an isolated pair of neutral Sc and Fe atoms (lowest electronic state found, relative to the separate atoms) was studied in scalar-relativistic PBE0 (remark: not checked against measurements), where its E_int at R = 1.1 Å equals 29.75 eV, its E_int at R = 1.2 Å equals 16.01 eV, its E_int at R = 1.3 Å equals 7.970 eV, its E_int at R = 1.4 Å equals 3.596 eV, its E_int at R = 1.5 Å equals 1.487 eV and its E_int at R = 1.6 Å equals 0.137 eV.

Within r2SCAN-D4//PBE0-D3(BJ), the gas-phase reaction GeH3Cl → GeH2 + HCl (remark: not checked against measurements; the saddle lies below the separated products) is found to have a single-step barrier height in enthalpy at 298 K of 207.5 kJ/mol.

the step from cyclo[CCCH2CH2CCHCH2CH2]* and O* (initial state) to cyclo[CCCH2CH2CCCH2CH2]* and OH* (final state) on the Ir(211) facet was studied in rev-vdW-DF2 (remark: not checked against measurements), where its reaction energy relative to isolated adsorbed species, without coadsorbate interactions equals 0.39 eV.

CH2C(CH2)NC(CH3)NC(CH2)CH2* -> CH2C(CH)NC(CH3)NC(CH2)CH2* + H* on δ-Ni2Si(100) with Ni termination, in the b < a < c setting was studied in rev-vdW-DF2 (remark: this method missed its lab check), where its activation energy from the adsorbed reactant equals 0.81 eV.